First-principles data

| Formula | Case | Functional | Remark | Result |
|---|---|---|---|---|
| the reaction N(CH3)3* → CH3N(CH2)CH3* + H* on Cu(111) | - | rev-vdW-DF2 | not checked against measurements | reaction energy at infinite separation of the adsorbed species 0.75 eV |
| otherwise H-covered Si(001)-2×1 with rebonded SB steps | reaction SnCl4(g) → SnCl3* + Cl* (dissociative adsorption) at the two atoms of the upper terrace's last dimer (bare Si and bare Si), 4.73 nm² cell | HSE06-D3(BJ)//r2SCAN+rVV10 with a ωB97M-V cluster correction | not checked against measurements; a bare dimer is flat rather than buckled in some state | reaction energy ΔE, separated reactants → product -3.36 eV |